First-principles data

According to DFT-PBEsol, tetragonal Cu$_2$InGaSe$_4$ in I$\bar{4}$ (+2% uniaxial strain along [110]) has a lowest zone-centre optic mode frequency (negative when imaginary) of 58.39 cm^-1. According to DFT-PBEsol, YCu2Ga2 in I4/mmm has a lowest zone-centre optic mode frequency (negative when imaginary) of 99.44 cm^-1, a phonon-limited basal-plane resistivity at 300 K of 11.39 uOhm cm, a phonon-limited resistivity along the c axis at 300 K of 19.07 uOhm cm, an e-ph coupling constant of 0.437 and an electronic mean free path ℓ at 300 K of 7.701 nm. According to DFT-r2SCAN, tetragonal Sr$_4$ZnTl in P4/mmm has a lowest zone-centre optic mode frequency (negative when imaginary) of 30.86 cm^-1. At the DFT-PBEsol level, rhombohedral LuAlB$_2$O$_6$ in R$\bar{3}$ shows a lowest zone-centre optic mode frequency (negative when imaginary) of 136.1 cm^-1, a mean high-frequency relative permittivity of 3.432, a polarization-averaged long-wavelength refractive index of 1.853 and a birefringence Δn (n$_e$ − n$_o$) of -0.084. At the DFT-PBEsol level, monoclinic Ca$_2$MgN$_2$ in C2/m (+1% biaxial strain in the (001) plane, other dimensions held) shows a lowest zone-centre optic mode frequency (negative when imaginary) of 146.8 cm^-1. According to DFT-HSE06, orthorhombic Cu$_2$GeS$_3$ in Imm2 (-2.25% uniaxial strain along [010], other dimensions held) has a lowest zone-centre optic mode frequency (negative when imaginary) of 67.62 cm^-1. According to DFT-r2SCAN, LiIrSe2 in P-3m1 has a lowest zone-centre optic mode frequency (negative when imaginary) of 176.6 cm^-1, a mean high-frequency relative permittivity of 12.49 and a polarization-averaged long-wavelength refractive index of 3.534. According to DFT-r2SCAN, tetragonal Cu$_4$ZrTe$_4$ in I$\bar{4}$2m (on the lattice of Cu4TiTe4) has a lowest zone-centre optic mode frequency (negative when imaginary) of 60.95 cm^-1. According to DFT-PBEsol, HfTiRuPtSb2 in Cc (+0.8% uniaxial strain along [010]) has a lowest zone-centre optic mode frequency (negative when imaginary) of 92.69 cm^-1. According to PET-OMAD-S (machine-learned potential), trigonal HgSbP in P3m1 has a lowest zone-centre optic mode frequency (negative when imaginary) of 72.74 cm^-1. According to DFT-PBEsol, rhombohedral ZnSiO$_3$ in R3c has a lowest zone-centre optic mode frequency (negative when imaginary) of 104.2 cm^-1, a mean high-frequency relative permittivity of 4.064, a polarization-averaged long-wavelength refractive index of 2.016 and a birefringence Δn (n$_e$ − n$_o$) of -0.028. Experimentally, ZnSiO3 (amorphous) has a refractive index of 1.65 (at 589 nm). According to DFT-HSE06, orthorhombic ScFeO$_3$ in Amm2 (on the lattice of TiFeO3) has a lowest zone-centre optic mode frequency (negative when imaginary) of 169.7 cm^-1. At the PET-OMAD-S (machine-learned potential) level, rhombohedral Ga$_3$AlPAs$_3$ in R3m (-2.4% biaxial strain in the (11-20) plane) shows a lowest zone-centre optic mode frequency (negative when imaginary) of 43.17 cm^-1. According to rVV10, monoclinic HfTeSe in C2/m (+1.5% biaxial strain in the (100) plane) has a lowest zone-centre optic mode frequency (negative when imaginary) of 49.90 cm^-1. According to MACE-MPA-0 (machine-learned potential), orthorhombic Cu$_2$SnS$_3$ in Imm2 (+2% biaxial strain in the (001) plane, other dimensions held) has a lowest zone-centre optic mode frequency (negative when imaginary) of 70.69 cm^-1. At the DFT-HSE06 level, trigonal BaRhPO$_6$ in P312 shows a lowest zone-centre optic mode frequency (negative when imaginary) of 92.27 cm^-1. At the DFT-r2SCAN level, rhombohedral ordered HgS$_{0.8}$Te$_{0.2}$ in R3m shows a lowest zone-centre optic mode frequency (negative when imaginary) of 12.36 cm^-1. According to MACE-MPA-0 (machine-learned potential), monoclinic Y$_2$Cu$_3$Zn in Cm has a lowest zone-centre optic mode frequency (negative when imaginary) of 75.32 cm^-1. At the DFT-r2SCAN level, orthorhombic ordered Ga$_{0.75}$Al$_{0.25}$Sb in Amm2 (+1.2% uniaxial strain along [001]) shows a lowest zone-centre optic mode frequency (negative when imaginary) of 45.51 cm^-1. According to DFT-HSE06, AlB2-type ZrB2 in P6/mmm (+1.5% shear strain between [0001] and [1-100]) has a lowest zone-centre optic mode frequency (negative when imaginary) of 459.6 cm^-1. At the SG4 level, PdIn2SnBi in P3m1 shows a lowest zone-centre optic mode frequency (negative when imaginary) of 58.34 cm^-1. According to DFT-PBEsol, monoclinic Mg$_2$V$_2$O$_7$ in C2/m has a lowest zone-centre optic mode frequency (negative when imaginary) of 74.96 cm^-1, a mean high-frequency relative permittivity of 4.415 and a polarization-averaged long-wavelength refractive index of 2.101. According to DFT-HSE06, triclinic CuSnF$_6$ in P$\bar{1}$ (-4.5% uniaxial strain along [010]) has a lowest zone-centre optic mode frequency (negative when imaginary) of 93.98 cm^-1. At the PET-OMAD-S (machine-learned potential) level, tetragonal Pd$_2$Ni$_4$ZnCd$_5$ in I4/mmm (at 4.5 GPa) shows a lowest zone-centre optic mode frequency (negative when imaginary) of 80.14 cm^-1.